Within transition-state theory on HSE06-D3(BJ)//r2SCAN+rVV10, the etch step (*Si)3Si• + COF2(g) → (*Si)3SiF + COF(g) (the dangling bond taking F from COF2) on Si(111), with one F on each top Si atom (1.15 nm² cell) (remark: this method missed its lab check on barriers; semilocal DFT tends to lower or remove radicals' barriers) is found to have a common logarithm of the reaction frequency per free site in s⁻¹ at 25 °C, gas supplied at 1 Torr of -18.1, a common logarithm of the reaction frequency per free site in s⁻¹ at 250 °C, gas supplied at 1 Torr of -8.9, a common logarithm of the reaction frequency per free site in s⁻¹ at 600 °C, gas supplied at 1 Torr of -3.8, a log10 of the rate coefficient in s⁻¹ for crossing the activation barrier from the adsorbed state, 25 °C of -11.2, a log10 of the rate coefficient in s⁻¹ for crossing the activation barrier from the adsorbed state, 250 °C of -0.7 and a log10 of the rate coefficient in s⁻¹ for crossing the activation barrier from the adsorbed state, 600 °C of 4.9.

The etch step (*O)GeF3 + HCl(g) → *OH + GeClF3(g) (HCl breaking the last Ge-O back bond; once the site has reacted with 2 HF; Ge in place of the reacting Si atom; the site also has a dative bond to *OH) on hydroxylated α-cristobalite SiO2(101) (4.9 OH/nm², single silanols) (1.63 nm² surface cell) was studied in transition-state theory on HSE06-D3(BJ)//r2SCAN+rVV10 with a ωB97M-V cluster correction (remark: r2SCAN+rVV10 missed its lab check on barriers), where its decadic logarithm of the barrier-crossing frequency per vacant site in s⁻¹ from the gas at 1 Torr and 25 °C equals -10.8, its decadic logarithm of the barrier-crossing frequency per vacant site in s⁻¹ from the gas at 1 Torr and 250 °C equals -5.1, its decadic logarithm of the barrier-crossing frequency per vacant site in s⁻¹ from the gas at 1 Torr and 600 °C equals -1.9, its log₁₀[k(25 °C)/s⁻¹] for reaction from the adsorbed complex equals -7.5, its log₁₀[k(250 °C)/s⁻¹] for reaction from the adsorbed complex equals 0.9 and its log₁₀[k(600 °C)/s⁻¹] for reaction from the adsorbed complex equals 5.4.